| Crystal | Case | Functional | Remark | Result |
|---|---|---|---|---|
| amorphous multicomponent oxide with In, Ga and Zn cations in a mole ratio of 1:3:2 | In atom (bonded to 5 O; 3.75 Å from the defect) at interstitial H (charge +1; as a hydroxyl; nearest metals Ga at 2.5 Å, Zn at 2.7 Å, In at 2.8 Å, Ga at 3.4 Å and Ga at 3.4 Å) | r2SCAN | not checked against measurements; a learned potential made the glass; without the cell's charged background, about 0.2 eV higher per unit of positive charge; with the core hole its sign may differ | initial-state In 1s binding-energy shift (relative to its element's mean in the defect-free film) 0.19 eV; initial-state In 1s binding-energy shift (relative to the same atom without the defect) -0.04 eV |
| amorphous InGaZnO4 | O atom (bonded to 3 In and 1 Zn; 2.98 Å from the defect) at an O vacancy holding two H (charge +2; as one H on metal and a hydroxyl; the missing O was bonded to 1 In, 1 Ga and 1 Zn; nearest metals Ga at 1.8 Å, In at 2.4 Å, Zn at 2.5 Å, Zn at 3.0 Å and Ga at 3.6 Å) | r2SCAN | such values missed their lab check; a learned potential made the glass | quadrupole coupling C_Q of ¹⁷O -3.43 MHz; field-gradient asymmetry η 0.66 |